DFT results

[PBE0@PBE] potassium trisulfide in #36: theoretical band gap = 3.05 eV
[PBE0] BaSrZrTiO6 in #82: theoretical band gap = 4.82 eV